Simulation summary

| formula | space group | functional | remark | mixing energy relative to SrClBr and BaClBr in the P4/nmm structure [meV atom⁻¹] |
|---|---|---|---|---|
| BaSr3Cl4Br4 | I4mm | TPSS | doubtful: it includes the strain energy of another functional's geometry | 4.317 |